Calculated properties

| crystal | space group | method | formation energy [eV per atom] |
|---|---|---|---|
| LiLa4AlO8 | Cmmm | HSE06 | -3.30 |